{"formula": "amorphous Ga-Zn oxide (Ga:Zn = 1:1)", "case": "Ga atom (bonded to 4 O; 3.15 Å from the defect) at interstitial H (charge +1; as a hydroxyl; nearest metals Ga at 2.4 Å, Ga at 2.4 Å, Ga at 2.9 Å, Ga at 3.1 Å and Ga at 3.7 Å)", "xc": "r2SCAN meta-GGA", "remark": "not checked against measurements; a learned potential made the glass; without the cell's charged background, about 0.2 eV higher per unit of positive charge; with the core hole its sign may differ", "Ga 1s XPS binding energy shift (initial-state approximation) referenced to the mean of all Ga sites in the defect-free film [eV]": 0.31, "initial-state Ga 1s core-level shift (CLS) from the same atom's binding energy in the pristine structure [eV]": 0.00}
{"formula": "amorphous multicomponent oxide with In, Ga and Zn cations in a mole ratio of 4:1:1", "case": "Ga atom (with a share of the trapped electrons; neighbours O at 1.81, 1.87 and 1.93 Å; nearest metal In at 2.90 Å; 1.49 Å from the defect) at an O vacancy (charge 0; the missing O was bonded to 3 In and 1 Ga; nearest metals Ga at 1.5 Å, In at 1.8 Å, In at 2.3 Å, In at 2.8 Å and In at 3.8 Å)", "xc": "r2SCAN meta-GGA", "remark": "not checked against measurements; a learned potential made the glass; with the core hole its sign may differ", "Ga 1s XPS binding energy shift (initial-state approximation) referenced to the mean of all Ga sites in the defect-free film [eV]": 0.32, "initial-state Ga 1s core-level shift (CLS) from the same atom's binding energy in the pristine structure [eV]": 0.38}
{"formula": "non-crystalline InGaZnO4", "case": "Ga atom (neighbours O at 1.88, 1.90, 1.96 and 2.00 Å; H at 1.68 Å; nearest metal In at 2.95 Å; 1.68 Å from the defect) at an O vacancy holding two H (charge +2; as one H on metal and a hydroxyl; the missing O was bonded to 2 In, 1 Ga and 1 Zn; nearest metals Ga at 2.0 Å, In at 2.2 Å, Zn at 2.5 Å, In at 2.5 Å and Zn at 3.2 Å)", "xc": "r2SCAN meta-GGA", "remark": "not checked against measurements; a learned potential made the glass; without the cell's charged background, about 0.2 eV higher per unit of positive charge; with the core hole its sign may differ", "Ga 1s XPS binding energy shift (initial-state approximation) referenced to the mean of all Ga sites in the defect-free film [eV]": 0.33, "initial-state Ga 1s core-level shift (CLS) from the same atom's binding energy in the pristine structure [eV]": 0.31}
{"formula": "non-crystalline Ga2O3", "case": "Ga atom (bonded to 5 O; 2.51 Å from the defect) at interstitial H (charge -1; as a hydroxyl; nearest metals Ga at 2.5 Å, Ga at 2.5 Å, Ga at 2.8 Å, Ga at 3.0 Å and Ga at 3.0 Å)", "xc": "r2SCAN meta-GGA", "remark": "not checked against measurements; a learned potential made the glass; metals trap two of the electrons, and in HSE06 such forms are almost never as stable as charge +1; includes a lasting rearrangement of the glass; without the cell's charged background, about 0.2 eV higher per unit of positive charge; with the core hole its sign may differ", "Ga 1s XPS binding energy shift (initial-state approximation) referenced to the mean of all Ga sites in the defect-free film [eV]": -0.27, "initial-state Ga 1s core-level shift (CLS) from the same atom's binding energy in the pristine structure [eV]": -0.19}
{"formula": "amorphous multicomponent oxide with In, Ga and Zn cations in a mole ratio of 1:2:1", "case": "Ga atom (bonded to 4 O; 3.37 Å from the defect) at an O vacancy (charge 0; the missing O was bonded to 3 Ga; nearest metals Ga at 1.5 Å, Ga at 1.7 Å, Ga at 2.6 Å, Ga at 3.4 Å and Zn at 3.4 Å)", "xc": "r2SCAN meta-GGA", "remark": "not checked against measurements; a learned potential made the glass; with the core hole its sign may differ", "Ga 1s XPS binding energy shift (initial-state approximation) referenced to the mean of all Ga sites in the defect-free film [eV]": -0.25, "initial-state Ga 1s core-level shift (CLS) from the same atom's binding energy in the pristine structure [eV]": 0.02}
{"formula": "amorphous gallium-zinc oxide (2:1 Ga:Zn)", "case": "Ga atom (neighbours O at 1.87, 1.90, 1.94 and 2.08 Å; H at 1.69 Å; nearest metal Ga at 2.85 Å; 1.69 Å from the defect) at interstitial H (charge -1; as H on metal; nearest metals Ga at 1.7 Å, Ga at 1.8 Å, Ga at 3.2 Å, Ga at 3.3 Å and Ga at 3.6 Å)", "xc": "r2SCAN meta-GGA", "remark": "not checked against measurements; a learned potential made the glass; usually not the lowest form at this charge; includes a lasting rearrangement of the glass; without the cell's charged background, about 0.2 eV higher per unit of positive charge; with the core hole its sign may differ", "Ga 1s XPS binding energy shift (initial-state approximation) referenced to the mean of all Ga sites in the defect-free film [eV]": -0.03, "initial-state Ga 1s core-level shift (CLS) from the same atom's binding energy in the pristine structure [eV]": -0.01}
{"formula": "amorphous multicomponent oxide with In, Ga and Zn cations in a mole ratio of 1:3:2", "case": "Ga atom (bonded to 5 O; 3.48 Å from the defect) at an O vacancy holding two H (charge 0; as two H on metals; the missing O was bonded to 1 Ga and 3 Zn; nearest metals Ga at 1.8 Å, Zn at 2.0 Å, Zn at 2.2 Å, Zn at 2.2 Å and Ga at 3.0 Å)", "xc": "r2SCAN meta-GGA", "remark": "not checked against measurements; a learned potential made the glass; with the core hole its sign may differ", "Ga 1s XPS binding energy shift (initial-state approximation) referenced to the mean of all Ga sites in the defect-free film [eV]": 0.15, "initial-state Ga 1s core-level shift (CLS) from the same atom's binding energy in the pristine structure [eV]": 0.18}
{"formula": "amorphous multicomponent oxide with In, Ga and Zn cations in a mole ratio of 1:3:6", "case": "Ga atom (bonded to 4 O; 3.15 Å from the defect) at an O vacancy holding one H (charge +1; as H on metal; the missing O was bonded to 1 In and 2 Zn; nearest metals Zn at 1.9 Å, In at 2.1 Å, Zn at 2.4 Å, Zn at 3.0 Å and Zn at 3.0 Å)", "xc": "r2SCAN meta-GGA", "remark": "not checked against measurements; a learned potential made the glass; without the cell's charged background, about 0.2 eV higher per unit of positive charge; with the core hole its sign may differ", "Ga 1s XPS binding energy shift (initial-state approximation) referenced to the mean of all Ga sites in the defect-free film [eV]": -0.12, "initial-state Ga 1s core-level shift (CLS) from the same atom's binding energy in the pristine structure [eV]": 0.15}
{"formula": "amorphous indium-gallium oxide (1:1 In:Ga)", "case": "Ga atom (bonded to 5 O; 2.16 Å from the defect) at an O vacancy holding one H (charge +1; as H on metal; the missing O was bonded to 1 In and 2 Ga; nearest metals Ga at 1.8 Å, Ga at 2.2 Å, In at 2.5 Å, Ga at 2.8 Å and In at 3.6 Å)", "xc": "r2SCAN meta-GGA", "remark": "not checked against measurements; a learned potential made the glass; without the cell's charged background, about 0.2 eV higher per unit of positive charge; with the core hole its sign may differ", "Ga 1s XPS binding energy shift (initial-state approximation) referenced to the mean of all Ga sites in the defect-free film [eV]": 0.38, "initial-state Ga 1s core-level shift (CLS) from the same atom's binding energy in the pristine structure [eV]": -0.02}
{"formula": "amorphous multicomponent oxide with In, Ga and Zn cations in a mole ratio of 2:2:1", "case": "Ga atom (bonded to 4 O; 3.25 Å from the defect) at interstitial H (charge -1; as a hydroxyl; nearest metals Ga at 2.3 Å, In at 2.4 Å, In at 2.4 Å, Zn at 2.5 Å and Ga at 2.5 Å)", "xc": "r2SCAN meta-GGA", "remark": "not checked against measurements; a learned potential made the glass; it may ionize in a larger cell; metals trap two of the electrons, and in HSE06 such forms are almost never as stable as charge +1; without the cell's charged background, about 0.2 eV higher per unit of positive charge; with the core hole its sign may differ", "Ga 1s XPS binding energy shift (initial-state approximation) referenced to the mean of all Ga sites in the defect-free film [eV]": -0.08, "initial-state Ga 1s core-level shift (CLS) from the same atom's binding energy in the pristine structure [eV]": 0.12}
{"formula": "amorphous multicomponent oxide with In, Ga and Zn cations in a mole ratio of 10:1:1", "case": "Ga atom (bonded to 5 O; 3.98 Å from the defect) at an O vacancy (charge 0; the missing O was bonded to 3 In; nearest metals In at 1.3 Å, In at 1.9 Å, In at 2.5 Å, In at 3.6 Å and In at 3.6 Å)", "xc": "r2SCAN meta-GGA", "remark": "not checked against measurements; a learned potential made the glass; includes a lasting rearrangement of the glass; with the core hole its sign may differ", "Ga 1s XPS binding energy shift (initial-state approximation) referenced to the mean of all Ga sites in the defect-free film [eV]": -0.07, "initial-state Ga 1s core-level shift (CLS) from the same atom's binding energy in the pristine structure [eV]": 0.02}
{"formula": "amorphous multicomponent oxide with In, Ga and Zn cations in a mole ratio of 1:1:4", "case": "Ga atom (bonded to 4 O; 3.10 Å from the defect) at an O vacancy holding two H (charge 0; as two H on metals; the missing O was bonded to 2 Ga and 1 Zn; nearest metals Zn at 1.9 Å, Ga at 1.9 Å, Ga at 2.1 Å, Ga at 3.0 Å and Ga at 3.1 Å)", "xc": "r2SCAN meta-GGA", "remark": "not checked against measurements; a learned potential made the glass; includes a lasting rearrangement of the glass; with the core hole its sign may differ", "Ga 1s XPS binding energy shift (initial-state approximation) referenced to the mean of all Ga sites in the defect-free film [eV]": 0.08, "initial-state Ga 1s core-level shift (CLS) from the same atom's binding energy in the pristine structure [eV]": 0.27}